At the r²SCAN level, NaScV$_{2}$O$_{7}$ (space group C2) shows an electron effective mass at 8° from the a axis of 1.8 m_0, an electron effective mass along a direction 8° from the reciprocal axis c* of 2.9 m_0 and a m$_{e}$*[010] of 16 m_0. At the r2SCAN+rVV10 level, C$_{20}$H$_{20}$Br$_{4}$O$_{8}$ (space group P$\bar{1}$) shows a cell volume per atom of 11.0 Å3/atom. At the r²SCAN level, Sr$_{2}$CoCuSn$_{4}$ (space group Amm2) shows a net magnetization of 0.00 Bohr magnetons per atom. According to r2SCAN+rVV10, Fr$_{2}$LiTlCl$_{6}$ (space group Fm$\bar{3}$m) has an average volume of francium atoms by Bader partitioning of 39.2 Å^3, an average volume of lithium atoms by Bader partitioning of 3.9 Å^3, an average volume of thallium atoms by Bader partitioning of 17.3 Å^3 and an average volume of chlorine atoms by Bader partitioning of 30.5 Å^3. At the r²SCAN level, Sr$_{2}$Rh$_{4}$GaSb$_{3}$ (space group P$\bar{4}$m2) shows a L* of 77, a color coordinate a* of 0.00, a b* value of 5 and a metric chroma C*$_{ab}$ of 5. According to r²SCAN, ordered Zr$_{0.5}$Ti$_{0.5}$Fe$_{2}$ (space group F$\bar{4}$3m) has a Zr 4d electron count per atom (filled states) of 3.2, a centroid of the occupied Zr 4d PDOS (E$_{F}$ = 0) of -2.48 eV, a Ti 3d electron count per atom (filled states) of 2.8, a centroid of the occupied Ti 3d PDOS (E$_{F}$ = 0) of -1.98 eV, a Fe 3d electron count per atom (filled states) of 6.8 and a centroid of the occupied Fe 3d PDOS (E$_{F}$ = 0) of -2.65 eV. According to r²SCAN, V$_{2}$NiPd$_{6}$ (space group Fmmm) has a net magnetization of 0.31 Bohr magnetons per atom. According to r²SCAN, ScCu9In2 (space group R-3m) has a bare plasma frequency ω$_{pl}$ of 4.96 eV, a Fermi velocity v$_{F}$ (rms) of 5.40 ×10⁵ m/s, a ρ·λ of 11.9 ×10⁻¹⁶ Ω m², a minimum plasma frequency of 4.70 eV, a largest principal plasma frequency of 5.44 eV and a ρ × λ (best axis) of 9.93 ×10⁻¹⁶ Ω m². According to HSE06, KDyMgCl$_{6}$ (space group P$\bar{3}$1c) (remark: 4f levels left out) has a computed smallest valence-to-conduction band separation at the same k-point of 6.79 eV. According to r²SCAN, NbIrZn2 (space group Pmmn) has a reflectivity at 450 nm of 48 %, a reflectivity at 550 nm of 54 %, a reflectivity at 633 nm of 58 % and a reflectivity at 650 nm of 58 %. At the r²SCAN level, TiNiP$_{2}$ (space group P4/nmm) shows an average volume of titanium atoms by Bader partitioning of 9.4 Å^3, an average volume of nickel atoms by Bader partitioning of 10.2 Å^3 and an average volume of phosphorus atoms by Bader partitioning of 16.2 Å^3. According to r²SCAN, LaAgMo$_{2}$O$_{8}$ (space group P$\bar{3}$m1) has an electric field gradient V$_{zz}$ at Mo of 1.63 ×10²¹ V/m², an electric field gradient asymmetry η at the molybdenum nucleus of 0.00, an unsigned quadrupole coupling constant (QCC) of Mo of 0.869 MHz and a highest NQR transition frequency for Mo of 0.261 MHz. At the r²SCAN level, La2PdAg (space group Amm2) shows a distance between the nearest palladium and silver atoms of 3.01 Å, a distance between the nearest lanthanum and silver atoms of 3.15 Å and a distance between the nearest lanthanum and palladium atoms of 3.17 Å. According to r²SCAN, α-Bi$_{2}$Sn$_{2}$O$_{7}$ (space group Cc) has an elastic stiffness constant C$_{11}$ of 179 GPa, an elastic stiffness constant C$_{12}$ of 78.8 GPa, an elastic stiffness constant C$_{13}$ of 71.3 GPa, an elastic stiffness constant C$_{22}$ of 212 GPa, an elastic stiffness constant C$_{23}$ of 78.5 GPa and an elastic stiffness constant C$_{33}$ of 216 GPa. At the r²SCAN level, Y$_{3}$Rh$_{2}$Cu (space group P$\bar{3}$m1) shows a bare plasma frequency ω$_{pl}$ of 4.31 eV, a Fermi velocity v$_{F}$ (rms) of 5.56 ×10⁵ m/s, a ρ·λ of 15.6 ×10⁻¹⁶ Ω m², a minimum plasma frequency of 4.23 eV, a largest principal plasma frequency of 4.35 eV and a ρ × λ (best axis) of 15.3 ×10⁻¹⁶ Ω m². According to r²SCAN, Ba$_{2}$Fe$_{4}$CP$_{3}$ (space group Amm2) has a bulk modulus B$_{0}$ of 68 GPa.